Simulation summary

At the ωB97X-D3(BJ) level, gaseous MoH(cyclo[CH2CHCHCHCHCHCH])(OB(OSiH3)2)(CO)2 shows a permanent dipole moment of 5.39 D.

According to scalar-relativistic r2SCAN, a two-atom system of uncharged Al and Cd in free space (lowest-energy state found, μ > 0 for Cd(δ+) polarity) has a dipole moment μ at an interatomic distance of 1.8 Å of 0.46 D, a dipole moment μ at an interatomic distance of 2 Å of 0.64 D, a dipole moment μ at an interatomic distance of 2.2 Å of 0.75 D, a dipole moment μ at an interatomic distance of 2.4 Å of 0.78 D and a dipole moment μ at an interatomic distance of 2.6 Å of 0.78 D.

At the rev-vdW-DF2 level, gaseous Ta(C7H7)(C5H4Me) (C7H7 has SMILES C1=CC=C[CH-]C=C1) (from the crystal with space group P21/c, 4 formula units per primitive cell) shows a total dipole moment of 2.22 D and a mean bond length ⟨d(Ta–C)⟩ of 2.339 Å.

At the ωB97M-V without VV10//ωB97X-D3(BJ) level, gaseous GaMe(NHMe) (name: methyl(methylamido)gallium) shows a total dipole moment of 0.48 D.

According to PBE0-D3(BJ), gaseous Co(C2Me2)(CO)2(NO) (C2Me2: 2-butyne) has a permanent dipole moment of 3.38 D, a HOMO level of -6.30 eV, a computed frontier orbital energy gap of 4.79 eV, an E$_{ZPVE}$ of 288.6 kJ mol⁻¹, a standard molar entropy at 298 K of 491 J/(mol K) and a strongest infrared absorption peak, harmonic wavenumber of 1868 cm^-1.

According to ωB97X-D3(BJ), gaseous AlH2Cl has a permanent dipole moment of 1.30 D.

According to PBE0-D3(BJ), gaseous AuCl(thf) (thf: tetrahydrofuran) has a permanent dipole moment of 9.06 D, a HOMO level of -6.85 eV, a computed frontier orbital energy gap of 5.98 eV, an E$_{ZPVE}$ of 316.2 kJ mol⁻¹, a standard molar entropy at 298 K of 399 J/(mol K) and a strongest infrared absorption peak, harmonic wavenumber of 941 cm^-1.

At the ωB97M-V without VV10//ωB97X-D3(BJ) level, gaseous MoBr(CO) (name: bromo(carbonyl)molybdenum) shows a total dipole moment of 3.63 D.

According to PBE0-D3(BJ), gaseous Ti(NHtBu)(OMe)3 has a permanent dipole moment of 0.41 D, a HOMO level of -6.49 eV, a computed frontier orbital energy gap of 5.82 eV, an E$_{ZPVE}$ of 689.2 kJ mol⁻¹, a standard molar entropy at 298 K of 595 J/(mol K) and a strongest infrared absorption peak, harmonic wavenumber of 1198 cm^-1.

At the scalar-relativistic r2SCAN level, a two-atom system of uncharged C and Ru in free space (lowest-energy state found, μ > 0 for Ru(δ+) polarity) shows a dipole moment μ at an interatomic distance of 1 Å of 2.37 D, a dipole moment μ at an interatomic distance of 1.1 Å of 2.76 D, a dipole moment μ at an interatomic distance of 1.2 Å of 3.12 D, a dipole moment μ at an interatomic distance of 1.3 Å of 3.44 D and a dipole moment μ at an interatomic distance of 1.4 Å of 3.70 D.

At the scalar-relativistic r2SCAN level, a two-atom system of uncharged Be and Ni in free space (lowest-energy state found, μ > 0 for Ni(δ+) polarity) shows a dipole moment μ at an interatomic distance of 1.4 Å of 0.73 D, a dipole moment μ at an interatomic distance of 1.5 Å of 0.78 D and a dipole moment μ at an interatomic distance of 1.6 Å of 0.82 D.

At the ωB97X-D3(BJ) level, gaseous Hf(CH2SiH2CH2SiH2CH3)(CH3)Cp2 shows a permanent dipole moment of 1.58 D.